Simulation summary

r2SCAN+SOC gives Rb2CdThSe4 [#10] a spin splitting of the valence band of 0.00 meV, a valence-band spin-splitting constant of 0.00 eV Å, a SOC-induced conduction-band spin splitting of 0.00 meV and a linear spin-splitting coefficient of the conduction band of 0.00 eV Å.